Computed values

Al5 W1 (P6322) by r2SCAN → elastic tensor component C33 316.0 GPa, elastic tensor component C44 119.5 GPa
Hg6 S1 Se5 (P3m1) by AM05 → mean atomic volume 28.1 A^3/atom
C4 Sn3 Zr1 (P-43m), uniaxial [001] strain of +1% by SevenNet-0 (machine-learned potential) → mean atomic volume 16.5 A^3/atom
C6 Si5 Ti1 (P3m1) by PBE (remark: without LO-TO splitting) → maximum zone-center phonon frequency (no LO-TO splitting) 886 1/cm
nickel monosilicide (NiSi) (Pm-3m), same cell size and shape as NiAl by PBE → average nearest-neighbor distance 2.506 Å, mean Si-site bond distance (CN = 8) 2.506 Å
Ga2In2SeTe5, sheet by PBEsol → average nearest-neighbor distance 2.650 Å, thickness between the outermost atoms 6.919 Å, unit-cell edge length a 4.182 Å, length of lattice vector b 7.233 Å, mean Ga-site bond distance (CN = 6) 3.149 Å
Hf3 S3 Se5 Sn1 (P3m1) by PBE+D3(BJ) → reciprocal of the direction-averaged inverse hole effective mass 0.673 m_0
RbCuVN2 (P-4m2) by MACE-MPA-0 (machine-learned potential) → ΔHf -0.26 eV/atom
Al4 Ni3 Pd1 (P4/mmm) by rSCAN → electronic DOS in a window of about ±0.2 eV centered on the Fermi energy 0.373 states/eV per atom
Sb2 Te5 Zn2 (P-3m1) by rev-vdW-DF2 (remark: doubtful) → electronic DOS in a window of about ±0.2 eV centered on the Fermi energy 0.138 states/eV per atom
NiSnNb2O8 (C2/m) by LDA → ΔHf -2.21 eV/atom
TaWS3Se (P3m1) by PBE+D3(BJ) → density ρ 8.002 g cm⁻³, average nearest-neighbor distance 2.457 Å, unit-cell edge length a 3.260 Å, lattice constant c 12.18 Å, mean W-site bond distance (CN = 6) 2.478 Å
Ag1 I2 In1, sheet by PBE (remark: doubtful) → reciprocal of the direction-averaged inverse hole effective mass 0.831 m_0
O9 Pb3 Sn1 Ti2 (P4mm), +0.75% (001) biaxial strain by PBE → theoretical Eg^dir 1.992 eV
ordered W0.75Mo0.25Se2 (Pmm2) by GLLB-SC (remark: doubtful) → me* 0.72 m_0
ZrTiSi4 (C2/m), -0.8% biaxial strain in the (100) plane by PBEsol → first-shell Si bond distance (max.) 2.872 Å, out-of-plane strain ε⊥ for the (100) orientation 0.647 %